Computed values

crystal	case	theory	remark	ΔHr at 298 K [eV]
reaction MoO2F2(g) + 6 HCOOH(g) → Mo(s) + 6 CO2(g) + 3 H2(g) + 2 H2O(g) + 2 HF(g)	-	CCSD(T) with measured sublimation enthalpies	-	-1.68
decomposition reaction Ru(CO)₄(g) → Ru(s) + 4CO(g)	-	CCSD(T) with measured sublimation enthalpies	-	0.55
reaction Ir(MeCp)(chd)(g) + 9/2 CH3CH(CH3)OH(g) → Ir(s) + 9/2 CH3C(CH3)O(g) + 6 C2H4(g)	chd: 1,3-cyclohexadiene	ωB97M(2) with measured sublimation enthalpies	the same calculation in ωB97M-V missed its lab check	4.59
reaction RhCp(CO)2(g) + 1/2 H2(g) → Rh(s) + CpH(g) + 2 CO(g)	-	ωB97M-V with measured sublimation enthalpies	this method missed its lab check	0.26
reaction 8 Al(CH3CH(CH2)CH3)3(g) + RuCl2(CO)3(g) → RuAl6(s) + 2 AlCl(g) + 12 CH3CH(CH3)CH3(g) + 12 CH3C(CH2)CH3(g) + 3 CO(g)	-	CCSD(T) with measured sublimation enthalpies and rev-vdW-DF2's formation energy of the solid	-	-0.23
reaction Ir(acac)(CO)2(g) + 2 AlI3(g) → IrAl(s) + Al(acac)I2(g) + 2 CO(g) + 2 I2(g)	acac: acetylacetonate	ωB97M(2) with measured sublimation enthalpies and rev-vdW-DF2's formation energy of the solid	the same calculation in ωB97M-V missed its lab check	1.29